First-principles data

| compound | system | method | remark | C_Q(¹⁷O) [MHz] |
|---|---|---|---|---|
| low-density a-InGaZnO4 model with ρ = 5.53 g·cm⁻³ | O atom (bonded to 1 In and 2 Ga at 1.85 to 2.18 Å), defect-free, melt-quenched sample 4 | LAK on r2SCAN geometries | such values missed their lab check; a learned potential made the glass | 4.80 |